DFT results

CH3CH2CH adsorbed on the (10-11) facet of Ni2Al3 with Al as the terminating layer | rev-vdW-DF2 | shortest bond from adsorbate C to surface Al 2.04 Å | longest C-H bond length within the adsorbate 1.11 Å | longest C-C bond length within the adsorbate 1.53 Å
CH2CCH2 on η2-CuAl(001), Al/Cu termination, axes chosen so that b < c < a | rev-vdW-DF2 | shortest bond from adsorbate C to surface Al 2.04 Å | C-H bond length within the adsorbate 1.10 Å | C-C bond length within the adsorbate 1.42 Å